Computed values

crystal & space group & case & method & remark & result \\
\hline
monoclinic Cu$_{2}$MgO$_{8}$P$_{2}$ & No. 5 & - & r2SCANh & doubtful & theoretical widest gap near the Fermi level 2.742 eV \\
monoclinic AgF$_{11}$FeZr$_{2}$ & No. 12 & - & optPBE-vdW & - & theoretical widest gap near the Fermi level 1.527 eV; theoretical gap between filled and empty levels 0.374 eV \\
trigonal I$_{6}$VZr & No. 162 & - & DFT (r2SCAN) & not the ground state & theoretical widest gap near the Fermi level 0.697 eV; theoretical gap between filled and empty levels 0.697 eV \\
monoclinic Ag$_{2}$HgS$_{2}$Se$_{2}$Sn & No. 5 & Au substituting for Ag, 25% Au & GW (G0W0@HSE06) & - & theoretical widest gap near the Fermi level 1.318 eV; theoretical gap between filled and empty levels 1.318 eV \\
trigonal BaP$_{2}$S$_{8}$Ti & No. 147 & As substituting for P, 1 in 6 & evGW0@PBEsol & - & theoretical widest gap near the Fermi level 1.849 eV; theoretical gap between filled and empty levels 1.849 eV \\
triclinic CaGe$_{2}$O$_{5}$ & No. 2 & Ag substituting for Ge (site 3 of 3), 1 in 8 & r2SCAN+rVV10 & doubtful & theoretical widest gap near the Fermi level 1.389 eV \\
rhombohedral Cu$_{3}$FS$_{3}$Te & No. 160 & Al substituting for Te, 1 in 4 & hybrid DFT (HSE06) & - & theoretical widest gap near the Fermi level 1.381 eV; theoretical gap between filled and empty levels 0.000 eV \\
HgI$_{2}$ & - & freestanding sheet & hybrid DFT (HSE06) & - & theoretical widest gap near the Fermi level 2.904 eV; theoretical gap between filled and empty levels 2.904 eV \\
rhombohedral CsH$_{3}$Mg & No. 166 & - & M11 & - & theoretical widest gap near the Fermi level 9.075 eV; theoretical gap between filled and empty levels 9.075 eV \\
NaBaGaF6 & P312 & - & optB88-vdW & - & theoretical widest gap near the Fermi level 6.115 eV; theoretical gap between filled and empty levels 6.115 eV \\
monoclinic O$_{4}$WZn & No. 13 & Hf substituting for W, 1 in 4 & HISS & - & theoretical widest gap near the Fermi level 4.996 eV; theoretical gap between filled and empty levels 0.185 eV \\
NaIn2GaI4 & P2/m & neutral Na vacancy, 32-atom cell & hybrid DFT (HSE06) & doubtful: the k-mesh, or the interpolation on it, may be too coarse & theoretical widest gap near the Fermi level 1.460 eV \\